DFT results

| Compound | Space group | Case | Functional | Remark | Result |
|---|---|---|---|---|---|
| gas-phase reaction SiCl3(OH) → SiCl2(OH) + Cl | - | - | CCSD(T)//PBE0-D3(BJ) | - | bond dissociation enthalpy (BDE) at 298 K 464.6 kJ mol⁻¹ |
| clean (110) surface of NiAl | - | surface Al atom (bonded to 6 Ni and 4 Al, and to Ga of the adsorbate; level with the adsorbate-free surface's top heavy atom) beside reacted GaEt3 (split into C4H10Ga (on Al and Ni) and C2H5 (on Al and Ni)), coverage 1.08 per nm² | r2SCAN on r2SCAN+rVV10 geometries | other products may be lower | ground-state partial charge on Al from Bader analysis 1.61 e; Bader charge on core-ionised Al, counting the hole's positive charge -0.04 e |
| wurtzite zinc oxide | P6₃mc | defect pair of Sn at the Zn position and Mg at the Zn position, charge +2, atom: Mg with 4 O at 1.93 to 2.03 Å, part of the defect | r2SCAN ΔSCF | such values missed their lab check, which had only other elements; the frozen core may make Mg's shifts 10 to 20% too large | Mg 2p core-level binding energy shift relative to substitutional Mg on the Zn site in charge state 0 1.03 eV; initial-state Mg 2p binding-energy shift with respect to the Mg_Zn defect with charge 0 1.02 eV; Mg 2p XPS shift due to final-state effects (referenced to magnesium substituting for zinc in the 0 charge state) 0.01 eV |
| reaction of Ga(C₂H₅)₃ with HCl to form Ga(C₂H₅)₂Cl and C₂H₆ in the gas phase | - | - | ωB97M-V//ωB97X-D3(BJ) | - | Eckart tunneling correction factor for the highest transition state at 100 °C 1.5; Eckart tunneling correction factor for the highest transition state at 200 °C 1.3; Eckart tunneling correction factor for the highest transition state at 300 °C 1.2; Eckart tunneling correction factor for the highest transition state at 400 °C 1.1 |
| Ru(10-11) with adsorbed CCHCHC(CC)CC | - | - | rev-vdW-DF2 | this method missed its lab check | reaction energy of formation from gaseous CH₄ and gaseous H₂ 8.19 eV |
| sulfur interstitial in the subsurface region of CoSi₂(111) (Si-terminated) | - | 2.0 S atoms/nm², most stable site up to 2.58 Å deep | rev-vdW-DF2 | metastable, as a structure with a displaced host atom lies over 1 eV lower | S z-coordinate relative to the top atoms of the clean slab (positive towards vacuum) -1.87 Å; nearest-neighbor S–Si distance 2.12 Å; nearest-neighbor S–Co distance 2.21 Å; QTAIM charge of S -1.09 e |
| perovskite cell of 8 BaTiO₃ units with co-substitution of 1 Ti by Ga and 1 O by F | - | lowest arrangement found, stress-free, space group Cm | DD-PBE0 on r2SCAN+rVV10 geometries | not checked against measurements | calculated bandgap energy 3.6 eV |
| SiCl₄/Ge(100) adsorption system, bare p(2×2) substrate with buckled dimers | - | coverage 0.78 per nm², reacted: split into SiCl3 (on Ge) and Cl (on Ge), 1 Si-Cl bond opened | HSE06-D3//r2SCAN+rVV10 | the same calculation in r2SCAN+rVV10 missed its lab check; other products may be lower | reactive adsorption energy E_ads vs. gas-phase adsorbate (more negative = stronger binding) -2.00 eV |
| the gas-phase dissociative electron attachment e⁻ + HMe-amd → CH3NC(CH3)NH + CH3⁻ | - | parent molecule: N,N'-dimethylacetamidine | B2GP-PLYP-D3(BJ)//ωB97X-D3(BJ) | not checked against measurements | thermodynamic energy threshold E_thr at 0 K 3.41 eV |
| Ag_4 on α-cristobalite SiO₂(101) with 4.9 F/nm² | - | unreacted with the surface | r2SCAN+rVV10 | this method missed its lab check | energy of the heaped or upright form less the flat-lying form 0.03 eV |
| bare W(110) surface | - | reaction Mo(CO)6 → Mo(CO)5* + CO* at a full inhibitor layer of trichloro(propyl)silane (bound by Si(nPr)Cl3 → SiC3H7* + 3 Cl*; 1.3 per nm²), 1.48 nm² cell, gas at 10 Pa | transition-state theory on r2SCAN+rVV10 | not checked against measurements; an unconfirmed saddle; the inhibitors move aside, over an unknown barrier; the product can fall back, so it assumes a further step that takes 1 s; with estimated vibrations | log10 of the net rate per site in s⁻¹ at 150 °C, ignoring competing reactions 2.3; log10 of the net rate per site in s⁻¹ at 250 °C, ignoring competing reactions 1.9; log10 of the net rate per site in s⁻¹ at 350 °C, ignoring competing reactions 1.6 |
| MgCl₂(10-14) facet | - | reaction Mg(HCOO)* + Cl* → Mg vacancy + MgCl(HCOO)(g) at a top Mg atom (originally bonded to 5 Cl), 1.56 nm² cell | r2SCAN+rVV10 | not checked against measurements | energy change on desorption of the etch product 3.32 eV |